## Br8Cu2PdTl3 (space group P-3m1, trigonal)
r2SCAN+U+rVV10 results
states at the Fermi level: 0.25 per eV per atom

## ScHfPt6 (space group P4/mmm)
r2SCAN meta-GGA results
formation energy: -1.2 eV/atom

## Ba2NiIrGa6 (space group R-3m)
r2SCAN meta-GGA results
states at the Fermi level: 0.43 per eV per atom

## CuRh6Ti5 (space group Immm, orthorhombic)
r2SCAN meta-GGA results
electrons per atom (filled shells, Ti 3d): 2.7
band centre from the Fermi level (filled shells, Ti 3d): -2.94 eV
electrons per atom (filled shells, Rh 4d): 8.3
band centre from the Fermi level (filled shells, Rh 4d): -3.46 eV
electrons per atom (filled shells, Cu 3d): 9.7
band centre from the Fermi level (filled shells, Cu 3d): -3.00 eV

## FeRhO4 (space group P21/c)
r2SCAN+U results
states at the Fermi level: 0.28 per eV per atom

## y-YDS
r2SCAN meta-GGA results
electrons per atom (filled shells, Y 4d): 1.1
band centre from the valence band top (filled shells, Y 4d): -2.59 eV
electrons per atom (filled shells, Si 3p): 0.9
band centre from the valence band top (filled shells, Si 3p): -3.67 eV
electrons per atom (filled shells, O 2p): 5.1
band centre from the valence band top (filled shells, O 2p): -2.13 eV

## La2O6RhSr (space group P21/c, monoclinic)
r2SCAN meta-GGA results
electron density of states mass: 7.9 m_e
effective density of conduction states at 300 K: 5.6e+20 per cm³
distance to the next conduction band of its spin: 0.00 eV
distance to the conduction bottom of the other spin: 1.87 eV
hole mass: 2.7 m_e
hole density of states mass: 1.6 m_e

## Co4Sc3Zr (space group P4/mmm, tetragonal)
r2SCAN meta-GGA results
interband ε2 (0.5 eV): 11
interband ε2 (0.75 eV): 5.8
interband ε2 (1 eV): 11
interband ε2 (1.25 eV): 14
interband ε2 (1.5 eV): 13
interband ε2 (2 eV): 16

## Y8SbTe4Se3 (space group R-3m), 121Sb Mössbauer spectrum
r2SCAN+rVV10 results
isomer shift against InSb (Sb): 1.76 mm/s
quadrupole coupling (Sb): 0.26 mm/s
field gradient Vzz (Sb): -0.60 ×10²¹ V/m²
field gradient's asymmetry (Sb): 0.00

## Ba3Ce2N6Np (space group C2/m, monoclinic)
r2SCAN meta-GGA results
computed band gap: 0.0 eV

## Ni4PdCu (space group C2/m)
r2SCAN meta-GGA results
net magnetic moment: 0.5 μB/atom

## CrNO5Ta2 (space group Cmmm, orthorhombic)
r2SCAN+U results
electrons per atom (filled shells, N 2p): 4.1
band centre from the valence band top (filled shells, N 2p): -2.31 eV

## C4H10TeS2Br4 (space group P1)
r2SCAN+rVV10 shifted to the HSE06 gap results
refractive index at 589 nm (at 54° from b): 2.33
refractive index at 589 nm (at 23° from a): 2.37
refractive index at 589 nm (at 39° from b): 2.46

## Ca4O9V2 (space group P-3c1, trigonal)
r2SCAN shifted to the HSE06 gap results
refractive index at long wavelengths: 2.12
electronic permittivity: 4.48
refractive index at 589 nm: 2.20
birefringence at long wavelengths: 0.065
birefringence at 589 nm: 0.074
Abbe number: 17

## Mn2O3Ra (space group Immm, orthorhombic)
r2SCAN+U results
hole mass (along a): 0.70 m_e
hole mass (along b): 3.9 m_e
hole mass (along c): 20 m_e

## brownmillerite GaMnO5Sr2
r2SCAN+U results
gap slope with pressure: 21.2 meV/GPa
computed gap slope with log volume: -2.67 eV
computed least direct gap slope with log volume: -6.29 eV
log moment slope with log volume: 0.25
hydrostatic bulk modulus: 126 GPa

## GePdSiY2 (space group C2/m, monoclinic)
r2SCAN meta-GGA results
electrons per atom (filled shells, Y 4d): 2.1
band centre from the Fermi level (filled shells, Y 4d): -2.32 eV
electrons per atom (filled shells, Pd 4d): 9.2
band centre from the Fermi level (filled shells, Pd 4d): -3.66 eV
electrons per atom (filled shells, Ge 4s): 1.3
band centre from the Fermi level (filled shells, Ge 4s): -8.75 eV

## BaPdPtSr (space group Amm2, orthorhombic)
r2SCAN meta-GGA results
computed band gap with spin-orbit coupling: 0.00 eV

## Na3O12Ta4Yb (space group Pm, monoclinic)
r2SCAN meta-GGA results
plasma frequency: 2.55 eV
rms Fermi velocity: 3.78 ×10⁵ m/s
resistivity times mean free path: 29.0 ×10⁻¹⁶ Ω m²
lowest plasma frequency: 2.45 eV
highest plasma frequency: 2.61 eV
resistivity times mean free path along best axis: 28.1 ×10⁻¹⁶ Ω m²

## AuGe4Sr2Zn3 (space group P-4m2, tetragonal)
r2SCAN meta-GGA results
electrons per atom (filled shells, Ge 4p): 3.6
band centre from the Fermi level (filled shells, Ge 4p): -2.84 eV

## Cl6NaPuTl2 (space group P21/c, monoclinic)
r2SCAN+rVV10 results
sizes of spin moments (with spin-orbit coupling, Pu): 4.52 μB

## Sr(IO3)2·H2O (space group C2/c, monoclinic)
r2SCAN meta-GGA results
electron mass (along c): 0.48 m_e
electron mass (normal to the bc plane): 1.4 m_e
electron mass (along b): 3.2 m_e

## Ga2Mg8Zn (space group Immm, orthorhombic)
r2SCAN meta-GGA results
colour CIELAB (L*): 91
colour CIELAB (a*): 0.00
colour CIELAB (b*): -2
colour CIELAB (C*): 2

## AuInPd2 (space group P4/mmm, tetragonal)
r2SCAN meta-GGA results
elastic constant (C11): 211 GPa
elastic constant (C12): 118 GPa
elastic constant (C13): 132 GPa
elastic constant (C33): 204 GPa
elastic constant (C44): 75.8 GPa
elastic constant (C66): 60.2 GPa